Simulation summary

| crystal | method | interfacial separation [angstrom] |
|---|---|---|
| Nb(110) coating on TiC(110) (rock salt structure) | r2SCAN+rVV10 | 1.23 |
| Pd(001) coating on KBr(110) (rock salt structure) | r2SCAN+rVV10 | 2.36 |
| Ir(001) coating on In2O3(0001) (corundum structure) | r2SCAN+rVV10 | 1.96 |
| V(110) coating on SrF2(111) (fluorite structure) | r2SCAN+rVV10 | 2.23 |
| Rh(001) coating on ZnO(11−20) (wurtzite structure) | r2SCAN+rVV10 | 1.95 |
| W(110) coating on SiO2(0001) (quartz structure) | r2SCAN+rVV10 | 3.26 |
| Pt3Sn(111) coating on ZrSiO4(100) (zircon structure) | r2SCAN+rVV10 | 2.00 |
| TiAl(101) coating on Ca-terminated CaZrO3(010) (orthorhombic perovskite structure) | r2SCAN+rVV10 | 2.27 |
| Ir(001) coating on Al2O3(01−12) (corundum structure) | r2SCAN+rVV10 | 2.05 |
| TiN(001) coating on Zr-terminated CaZrO3(010) (orthorhombic perovskite structure) | r2SCAN+rVV10 | 2.11 |
| Cu(001) on MgO(001) (rock salt structure) | r2SCAN+rVV10 | 2.56 |
| Cr(110) on Al2O3(100) (β-gallia structure) | r2SCAN+rVV10 | 2.45 |
| Rh(001) coating on AlF3(01−12) (rhombohedral trifluoride structure) | r2SCAN+rVV10 | 1.96 |
| V(110) on Ta2O5(110) (B-type pentoxide structure) | r2SCAN+rVV10 | 1.09 |
| Ir(001) coating on KBr(110) (rock salt structure) | r2SCAN+rVV10 | 2.26 |
| Nb(110) coating on SrO-terminated SrTiO3(001) (cubic perovskite structure) | r2SCAN+rVV10 | 2.37 |
| TiAl(101) coating on ZrO2(−111) (baddeleyite structure) | r2SCAN+rVV10 | 1.23 |
| Ta(110) coating on ZrO2(210) (polar orthorhombic hafnia structure) | r2SCAN+rVV10 | 1.37 |
| Rh(001) coating on Sr-terminated SrHfO3(101) (orthorhombic perovskite structure) | r2SCAN+rVV10 | 2.29 |
| In(101) coating on MgO(001) (rock salt structure) | r2SCAN+rVV10 | 3.01 |
| Cr(110) on ThO2(110) (fluorite structure) | r2SCAN+rVV10 | 1.91 |
| Ir(001) coating on Ca-terminated CaSnO3(010) (orthorhombic perovskite structure) | r2SCAN+rVV10 | 2.46 |
| Ce(111) coating on K-terminated KMgF3(001) (cubic perovskite structure) | r2SCAN+rVV10 | 3.10 |
| Os(0001) coating on TaN(110) (rock salt structure) | r2SCAN+rVV10 | 2.14 |